Computed values

ordered AgInSe1.5S0.5 [C2] / r2SCAN+rVV10 and r2SCAN / max. energy harvesting FoM 1.9 GPa
Ag2InBS4 [I-4] / r2SCAN / max. energy harvesting FoM 4.1 GPa
Ge2P2S6 [Pc] / r2SCAN+rVV10 and r2SCAN / max. energy harvesting FoM 1.7 GPa
InNb3O9 [P21] / r2SCAN / max. energy harvesting FoM 4.9 GPa
NH4FePO4·H2O [Pc] / r2SCAN+U+rVV10 and HSE06 / max. energy harvesting FoM 2.6 GPa